First-principles data

orthorhombic MgHgZnTe3 in Imm2, #44 was studied in SevenNet-l3i5+D3(BJ) (machine-learned potential), where its volume equals 32 Å³/atom.
Sn2P in I41/amd (+1.5% biaxial strain in the (001) plane) was studied in PBE, where its volume equals 25 Å³/atom.
hexagonal AlBN2 in P-6m2, #187 was studied in PBE+D3(BJ), where its volume equals 12 Å³/atom.
Within PBE, HfWO4 in P21 (+2.4% uniaxial strain along [100]) is found to have a volume of 11 Å³/atom.